Calculated properties

crystal  space group  case  theory  result
triclinic Ag3 Hg1 O4 V1  P1, #1  -  r2SCAN  formation energy -1.18 eV/atom
orthorhombic Y2Te3 (diyttrium tritelluride)  Immm, #71  -  r2SCANh  formation energy -1.73 eV/atom
Li2Ba3Fe4As6  Fmmm  wavelength: 5000, thickness: 10  r2SCAN  reflectance at 5000 nm 33 %; plasmonic quality −ε1/ε2 at 5000 nm 0.00; lightness L* 69; redness a* 2; yellowness b* -1; chroma C* 2
β-RhBi2  -  -  r2SCAN+D4  bulk modulus 47 GPa
rhombohedral Al2 Be1 C2  R3m, #160  carriers: electrons  PBEsol, with HSE06's band energies  electron mobility from full matrix elements, along the best axis 1000 cm²/(V s); electron mobility in the basal plane, where the crystal is tetragonal, trigonal or hexagonal 820 cm²/(V s); electron mobility along c, where the crystal is tetragonal, trigonal or hexagonal 1000 cm²/(V s); weighted electron mobility, the mobility times the density-of-states mass to the power 3/2 450 cm²/(V s); momentum relaxation time of electrons 140 fs; size of the Seebeck coefficient with 10¹⁸ electrons per cm³, by that model 390 μV/K
tetragonal Au4 Hf1 Zr1  P4/mmm, #123  no spin  r2SCAN  shear modulus 41.6 GPa; Young's modulus 115 GPa
orthorhombic Ag2 Ge1 O4 Ra1  I222, #23  -  DD-r2SCANH with spin-orbit coupling  excess of the least direct gap over the band gap by DD-r2SCANH 1.11 eV
monoclinic Ba1 Cd2 Li2 Na1 Sb4 Y1  P2_1/m, #11  -  r2SCAN  formation energy -0.82 eV/atom